Simulation summary

Calculations on tetragonal ZnAg3Mg4Sr2 (P-4m2) with DFT-r2SCAN yield a resistivity × MFP, worst axis of 21.1 ×10⁻¹⁶ Ω m².
Calculations on cubic AuMgGe (F-43m) with DFT-r2SCAN yield a calculated band gap including spin-orbit coupling of 0.00 eV.
With DFT-r2SCAN, we obtain for monoclinic Mg3Sr2Si4 (C2/m) a mean Bader basin volume V_Bader of Sr of 20.1 Å^3, a mean Bader basin volume V_Bader of Mg of 7.3 Å^3 and a mean Bader basin volume V_Bader of Si of 35.6 Å^3.
With DFT-HSE06, we obtain for JDF-L1 (Na2TiSi4O11·2H2O) a calculated smallest direct gap of 6.26 eV and a calculated band gap including spin-orbit coupling of 6.24 eV.